First-principles data

formula; case; theory; remark; thermodynamically stable charge state with EF at the 4H-SiC valence band maximum [e]; stable charge state at the CBM of 4H-SiC [e]
an O vacancy near the interface of nitrided SiO2 on the polar faces of 4H-SiC; 0.9 Å into the amorphous SiO2 from interface 1, the Si face, (0001), of 4H-SiC against nitrided SiO2, at a site bonded to 2 Si; HSE; "one site in one model; shallow levels aren't counted"; 2; 0.00